Formula	Case	Method	Remark	Result
Mn substituted for Mo at the (211) twin boundary of C11b-type MoSi2	solute swapped for a Mo atom 1.6 Å from the plane of the boundary, one per 0.85 nm² of boundary area	r2SCAN	not checked against measurements	E_seg relative to a substitutional site in bulk MoSi2 (negative if bound) -0.51 eV
W in place of Mo at the MoSi2(110) (tetragonal) / TiN(111) (Ti-terminated) coincidence interface	solute coverage 1 atom per 0.71 nm², 4:9 coincidence cell, 0.1° rotation, TiN strained 0.9% and 0.6%	r2SCAN	not checked against measurements; an idealized interface, with no sites tried inside the TiN	E_seg,min (from a substitutional site in bulk MoSi2, negative if bound) -0.05 eV
B substituting for Si at the coincidence interface of tetragonal MoSi2(110) with N-terminated wurtzite AlN(000-1)	solute coverage 1 atom per 0.71 nm², 4:9 coincidence cell, 0.1° rotation, AlN strained -2.8% and -3.1%	r2SCAN	not checked against measurements; an idealized interface, with no sites tried inside the AlN	E_seg,min (from a substitutional site in bulk MoSi2, negative if bound) -0.70 eV
Cu substituting for Si at the coincidence interface of tetragonal MoSi2(110) with bcc Ta(110)	substituting for Si 1.2 Å from the interface plane, one solute atom per 1.06 nm², matched at 3:7 surface cells, rotated by 24.7°, Ta strained by 1.4% and -3.1%	r2SCAN	not checked against measurements; an idealized interface, with no sites tried inside the Ta	E_seg relative to a substitutional site in bulk MoSi2 (negative if bound) 0.14 eV